gas-phase dissociation Te(OMe)⁺ → Te⁺ + OCH3 by ωB97M-V//ωB97X-D3(BJ) (remark: not checked against measurements) -> dissociation energy at 0 K 2.71 eV